DFT results

Au3In in Pmmn, (100) surface, 7.1 Å film by PW91 (remark: doubtful: it includes the strain energy of another functional's geometry) => surface energy 0.47 J/m²
(101)-oriented ThCr2Si2-type BaRu<sub>2</sub>As<sub>2</sub> surface in I4/mmm, no. 139, d<sub>slab</sub> = 4.0 Å by PET-OMat-S (machine-learned potential) => surface energy 1.16 J/m²